Calculated properties

r2SCAN meta-GGA predicts that a slab model of the (100) surface of CuNiO₂ (around 7 Å in thickness, indices relative to the ordered structure's axes, outermost Cu exchanged for Li) (remark: doubtful) has an electronic density of states near the Fermi level (within about 0.2 eV) of 0.287 states/eV per atom, a spin polarization near the Fermi level of -97.51 % and a max. atomic spin moment ms of 0.998 μ_B.